Simulation summary

According to AM05+U, Zn₅Se₂Te₃ in I4̄m2 has a calculated bandgap of 1.41 eV. According to PBE, CuMo in P4/nmm has a near-Fermi-level density of states (DOS, window half-width ≈ 0.2 eV) of 0.577 states/eV per atom and a ⟨vF⟩ of 4.014 10⁵ m/s. According to rev-vdW-DF2, HfTiTe4 in P-3m1 has an atomic volume of 28.2 A^3/atom. At the PBEsol level, Zr3Ag3Zn2 in Pmm2 (on the lattice of Zr3Ag3Hg2) shows a mean nearest-neighbour distance of 2.903 Å and an average Zn-site bond length (12 nearest neighbors) of 3.011 Å. According to PBE, ZrO2 in P42/mnm (on the lattice of TiO2) has a lowest q = 0 optical phonon frequency ν_opt (minus sign if imaginary) of -215.0 cm-1, a relative permittivity εr (electronic contribution, averaged over directions) of 5.086, a static refractive index n(0) averaged over directions of 2.255 and an optical birefringence (extraordinary minus ordinary) of 0.066. Experimentally, unstrained ZrO2 (baddeleyite, P21/c) has a size of the birefringence of 0.07 (single crystal, at 589 nm). Experimentally, unstrained ZrO2 (phase not stated) has an electronic permittivity of 4.8 (refractive index squared) and a refractive index of 2.19 (average index). According to r2SCAN, L12 TiPt3 in Pm-3m (+1% biaxial strain in the (110) plane) has a ⟨vF⟩ of 2.957 10⁵ m/s. At the PET-OMat-S (machine-learned potential) level, Al₂GaAsSb₂ in Imm2 (at a pressure of 4.5 GPa) shows an atomic volume of 25.9 A^3/atom. At the PBE level, AgAuMg₂ in Fm3̄m (+3% biaxial strain in (111), no Poisson relaxation) shows a calculated bandgap of 0.00 eV. According to MACE-MPA-0 (machine-learned potential), PdPtGeSi in P2₁/m has a K0 of 141 GPa. According to PBEsol, Cu3Mn in Pmmm (remark: not the ground state) has an E_f of 0.14 eV per atom. At the r2SCAN level, Ga₂Y in P6/mmm shows a near-Fermi-level density of states (DOS, window half-width ≈ 0.2 eV) of 0.359 states/eV per atom and a ⟨vF⟩ of 6.878 10⁵ m/s. At the optB88-vdW level, ZnMgO₂ in P3m1 ((0001) biaxial strain, ε = +1%) shows a strain energy of 1.584 meV per atom and an avg. in-plane stress (+ = tension) of 1.984 GPa. According to LDA, W₂SeTe₃ in P3m1 (at a pressure of 4.5 GPa) has a lowest q = 0 optical phonon frequency ν_opt (minus sign if imaginary) of 38.21 cm-1. According to PW91, a nanosheet of Bi₂Te₃ (biaxially strained in plane by +1%) has a lowest q = 0 optical phonon frequency ν_opt (minus sign if imaginary) of 34.40 cm-1. At the PBE level, RuCo2PdSi8 in P4/mmm (at 2 GPa) shows an atomic volume of 14.0 A^3/atom. At the LDA level, CoFe₇ in P6̄m2 (at a pressure of 4 GPa) shows a near-Fermi-level density of states (DOS, window half-width ≈ 0.2 eV) of 1.230 states/eV per atom. At the r2SCAN level, Ag5CuSn2 in Pm (-2% uniaxial strain along [010]) shows an atomic volume of 18.0 A^3/atom. At the PBEsol level, CuInSnO4 in Pmc21 shows an E_f of -1.23 eV per atom. At the PET-OMat-S (machine-learned potential) level, BiLiGe₂O₆ in P4/mmm (at a pressure of 9 GPa) shows a lowest q = 0 optical phonon frequency ν_opt (minus sign if imaginary) of -199.8 cm-1. According to PBEsol, Ba2ZrTiO6 in Fm-3m has an atomic volume of 13.6 A^3/atom. According to r2SCAN, MnS₂ in Pa3̄ (treated as non-magnetic) has an energy relative to the FM-initialized state of 603.2 meV per Mn atom. At the LDA (VWN) level, GdRuNiSi2 in I-4m2 (+1.5% uniaxial strain along [001]) shows a magnetization M of 1.41 μB per atom. At the MACE-MPA-0 (machine-learned potential) level, GaIr₃ in Pm3̄m shows a K0 of 295 GPa. At the PBEsol level, Al₂GaInN₄ in Cm shows a unit-cell edge length a of 11.90 Å, a cell parameter along the b axis of 3.222 Å, a cell length c of 5.601 Å, a crystallographic density Dx of 5.149 g/cc, a mean nearest-neighbour distance of 1.929 Å and a conventional unit-cell parameter β of 117.8 °.